With r2SCAN, we obtain for the (111) surface of O6 Sc1 Y3 in Ia-3, No. 206 (terminated by 3 O over 3 O and 3 O, from the bulk band edges) an EA of 1.85 eV.
With r2SCAN, we obtain for the (20-1) surface of HfTa5C4 in C2/m (ending in half a plane of Ta over 2 C) an electron work function of 3.96 eV.